Calculated properties

cyclic adsorbate cyclo[CH2CH2CH2CHCH] on a Ru(10-15) slab; detailed balance with unit sticking on optB88-vdW//rev-vdW-DF2 (remark: the same calculation in rev-vdW-DF2 missed its lab check on binding energies); log10 of the desorption rate constant in s⁻¹ at 200 °C -2.5; log10 of the desorption rate constant in s⁻¹ at 300 °C 1.0; log10 of the desorption rate constant in s⁻¹ at 400 °C 3.4
dissociation step *Mo(C2H4)F5 → *MoF5 + *C2H4 on the (110) facet of Mo; optB88-vdW//rev-vdW-DF2 (remark: the same calculation in rev-vdW-DF2 missed its lab check); activation energy from the adsorbed reactant 0.06 eV
interstitial O in a stack of orthorhombic Hf0.5Zr0.5O2 between TiN(111) electrodes with 5.6 more O per nm², 7.5 Å from the electrode's outer plane at interface 1, in the orthorhombic Hf0.5Zr0.5O2, 6.3×10¹³ per cm²; r2SCAN (remark: one site in one model; only one void was searched; not checked against measurements); E_f(E_F,electrode) relative to molecular O2 -4.36 eV
clean AlN(11-20) slab, reaction GaH(g) → GaH* (adsorption of a growth species), 1.07 nm² surface cell; r2SCAN+rVV10 (remark: its k-points omit Γ, so the gap may be too wide); computed gap of the thin slab with its surface states (before adsorption) 4.04 eV; computed gap of the thin slab with its surface states (with the molecule adsorbed) 2.75 eV
gas-phase reaction BrF3 → BrF2 + F; a collision-limit estimate on r2SCAN-D4//PBE0-D3(BJ) (remark: not checked against measurements); upper bound on log10(k∞/s⁻¹) at 200 °C -8.5; upper bound on log10(k∞/s⁻¹) at 300 °C -4.0; upper bound on log10(k∞/s⁻¹) at 400 °C -0.9
InGaZnO4 (amorphous, low density, 5.53 g/cm³), H atom (neighbours Ga at 1.66 Å (which has 3 O), In at 1.92 Å (5 O); nearest O at 2.65 and 2.83 Å) at an O vacancy holding one H (charge +1; as H on metal; the missing O was bonded to 2 In and 1 Ga; nearest metals Ga at 2.0 Å, In at 2.1 Å, In at 2.7 Å, Ga at 3.0 Å and Zn at 3.3 Å); r2SCAN (remark: such values missed their lab check, which had only other elements; a learned potential made the glass); C_Q (e²qQ/h) of ²H 0.066 MHz; asymmetry parameter η of the electric field gradient tensor 0.37
gaseous N2H⁻, singlet, in loosely held pieces, anion of: diazenyl radical; ωB97X-D3(BJ); distance between the N atoms 1.090 Å; H-N-N angle 81 degrees
SiH(NMe2)3 adsorbed on 4H-SiC(0001), with one OH on each top Si atom, coverage 1.02 × 10¹⁴ cm⁻², molecular state; r2SCAN+rVV10 (remark: an idealized termination); surface deformation energy 0.01 eV; adsorbate deformation energy 0.04 eV; interaction term of the adsorption energy, with adsorbate and surface in their deformed geometries -0.66 eV; change in nonlocal dispersion energy on adsorption -0.48 eV
Cl⁻ formation from gas-phase TaCl2(OH)⁻ by neutral loss of TaCl(OH); ωB97M-V//ωB97X-D3(BJ) (remark: not checked against measurements; a ground state's spin is unsure); D(0 K) 2.36 eV
one CO molecule on free-standing monolayer h-BN with a six-atom hole (one ring) whose 6 rim atoms each carry one H; r2SCAN+rVV10 (remark: r2SCAN+rVV10 missed its lab check on the few such cases measured); saddle-point energy for passage through the sheet, referenced to the gas phase 1.30 eV; adsorption energy (in its physisorption well on the way out, negative if bound) -0.128 eV; adsorption energy (in its physisorption well on the way in, negative if bound) -0.123 eV; barrier to pass through the sheet from its deepest physisorption well 1.42 eV
nickel monosilicide (NiSi) (Pnma), interstitial F atom, lowest-energy site, F coordinated by 1 Si and 2 Ni, host Si pushed off lattice sites; r2SCAN; ħω_min of the three F normal modes (frozen host) 23 meV; energy quantum of the second-highest of the three localised fluorine vibrations with the host held fixed 34 meV; highest of the three localised-mode energies of fluorine (frozen host) 77 meV
Si–Br bond scission in SiH3-Br by F⁻(aq), microsolvated by 3 extra waters, 1 mol/L etchant, associative route; ωB97M-V/C-PCM//B3LYP-D4 (remark: this method missed its lab check; no saddle was found, so a constrained structure stands in for it; in ωB97M-V/SMD it lies below a neighboring minimum, so is no barrier from that side); Gibbs free energy of the first transition state (Si-F bond formation) relative to the separated reactants at 25 °C 32.0 kJ/mol
pristine Cu(111), reaction HfCpCl3 → Hf(C5H5)Cl2* + Cl* (HfCpCl3 = trichloro(cyclopentadienyl)hafnium) at a full inhibitor layer of acetylacetone (enol) (bound by Hacac → C5H7O2* + ½ H2; 2.7 per nm²), 1.48 nm² supercell, gas pressure 10 Pa; transition-state theory on optB88-vdW//r2SCAN+rVV10 (remark: not checked against measurements; a higher saddle may lie on the way; the inhibitors move aside, over an unknown barrier; the product can fall back, so it assumes a further step that takes 1 s; with estimated vibrations); log10 of net reaction events per site per second at 150 °C, disregarding competing reactions -13.4; log10 of net reaction events per site per second at 250 °C, disregarding competing reactions -13.5; log10 of net reaction events per site per second at 350 °C, disregarding competing reactions -13.5
threefold-coordinated Ge atom bonded to three Si atoms near the interface of strain-relaxed Si0.75Ge0.25(001) with SiO2, 0.6 Å into the Si0.75Ge0.25 from interface 2, Fermi level at the VBM of Si0.75Ge0.25, against H2 molecules; r2SCAN (remark: one site in one model; not checked against measurements); formation energy of the defect in charge state +1 relative to the same site passivated by hydrogen 1.27 eV; formation energy of the defect in charge state 0 relative to the same site passivated by hydrogen 0.83 eV; formation energy of the defect in charge state -1 relative to the same site passivated by hydrogen 1.29 eV
dehydrated a-SiO2 (1.4 free OH nm⁻², strained and exposed Si), reaction SiHCl3 → SiHCl2* + Cl* (opening one of the surface's Si-O bonds), 1.45 nm² surface unit cell; r2SCAN+rVV10 (remark: one patch of a glass that a learned potential made; the slab has a lower form); partial charge of the reacting O atom at the transition state from Bader analysis -1.66 e; partial charge of the reacting Cl atom at the transition state from Bader analysis -0.76 e
hydroxylated α-Al2O3(0001), with 15.3 bridging OH per nm², band of the O-H stretch of OH bonded to two Al (the higher in wavenumber of 2 such; 3 modes per cell) at the reacting site before the step O-H* + MoF6 → O-MoF5* + HF, 1.4 nm² cell; r2SCAN+rVV10 (remark: not checked against measurements); IR intensity per cell with the field normal to the surface 38 km/mol